First-principles data

monoclinic CsTlY<sub>2</sub>Te<sub>4</sub> (P2/m) by r²SCAN+rVV10 -> net spin moment 0.00 μ_B/atom
CsBaSbSe4 (P21/m) by DFT-PBE -> net spin moment 0.00 μ_B/atom
monoclinic Cu<sub>4</sub>O<sub>4</sub>F (C2/c) by DFT-r2SCAN -> net spin moment 0.00 μ_B/atom
cubic Cr<sub>3</sub>Be (Pm-3n) by DFT-PBE -> net spin moment 0.00 μ_B/atom
monoclinic Rb<sub>2</sub>Ag<sub>4</sub>S<sub>3</sub> (C2/m) by DFT-r2SCAN -> net spin moment 0.00 μ_B/atom
Na11Mn8(AsO4)As8 (P2) by DFT-r2SCAN -> net spin moment 0.00 μ_B/atom
(C4H8O2)(Cl2) (C2/m) by r²SCAN+D4 -> net spin moment 0.00 μ_B/atom
orthorhombic Rh<sub>2</sub>B (Pnma) by DFT-r2SCAN -> net spin moment 0.00 μ_B/atom
tetragonal BeCN<sub>2</sub> (I-4m2) by DFT-r2SCAN -> net spin moment 0.00 μ_B/atom
BaSSe₂Sn (#62) by r²SCAN+rVV10 -> net spin moment 0.00 μ_B/atom
cubic U<sub>3</sub>Rh<sub>4</sub>Ge<sub>4</sub> (I-43m) by DFT-r2SCAN -> net spin moment 0.92 μ_B/atom
tetragonal SrGa<sub>2</sub>Se<sub>4</sub> (I422) by r²SCAN+rVV10 -> net spin moment 0.00 μ_B/atom
orthorhombic TaMoC (Pca2<sub>1</sub>) by DFT-r2SCAN -> net spin moment 0.00 μ_B/atom
hexagonal GdPt<sub>2</sub>Pb (P6<sub>3</sub>/mmc) by DFT-PBE -> net spin moment 0.00 μ_B/atom
SrEuZr2O6 (Pmn21) by DFT-r2SCAN (remark: the magnetic order is undecided) -> net spin moment 0.70 μ_B/atom
rhombohedral Rb<sub>2</sub>K<sub>2</sub>Au<sub>9</sub> (R-3m) by DFT-r2SCAN -> net spin moment 0.00 μ_B/atom
rhombohedral MgInF<sub>3</sub> (R-3) by r²SCAN+rVV10 -> net spin moment 0.00 μ_B/atom
Ca3Mg3N4 (Pm) by r²SCAN+rVV10 -> net spin moment 0.00 μ_B/atom
orthorhombic ordered Rb<sub>0.5</sub>Na<sub>0.5</sub>CdBi (Amm2) by DFT-r2SCAN -> net spin moment 0.00 μ_B/atom
monoclinic NaPd<sub>2</sub>AlO<sub>6</sub> (Cm) by r²SCAN+rVV10 -> net spin moment 0.00 μ_B/atom
PtSiS (P213) by DFT-r2SCAN -> net spin moment 0.00 μ_B/atom
tetragonal ThIrI (P4/nmm) by r²SCAN+rVV10 -> net spin moment 0.00 μ_B/atom
triclinic Sr<sub>4</sub>HfN<sub>4</sub> (P-1) by DFT-PBE -> net spin moment 0.00 μ_B/atom
orthorhombic W<sub>2</sub>TcCo<sub>2</sub>Si (Cmcm) by DFT-r2SCAN -> net spin moment 0.00 μ_B/atom
VO (R3m) by r²SCAN+U+rVV10 -> net spin moment 0.00 μ_B/atom
hexagonal Ta<sub>2</sub>Ni<sub>3</sub>P (P6<sub>3</sub>/mmc) by DFT-r2SCAN -> net spin moment 0.45 μ_B/atom
trigonal Gd<sub>2</sub>NH<sub>2</sub>F (P-3m1) by DFT-r2SCAN -> net spin moment 0.00 μ_B/atom
cubic RbCaH<sub>3</sub> (Pm-3m) by DFT-PBE -> net spin moment 0.00 μ_B/atom
rhombohedral Cs<sub>3</sub>GdI<sub>6</sub> (R-3m) by DFT-PBE -> net spin moment 0.70 μ_B/atom
HoTe3 (Cmcm) by vdW-DF3-opt2 (remark: 4f moments left out) -> net spin moment 0.00 μ_B/atom
cubic CeAs (Fm-3m) by r²SCAN+U -> net spin moment 0.00 μ_B/atom
triclinic (H<sub>3</sub>O)K<sub>2</sub>(HSO<sub>4</sub>)(SO<sub>4</sub>)·H<sub>2</sub>O (P1) by DFT-r2SCAN -> net spin moment 0.00 μ_B/atom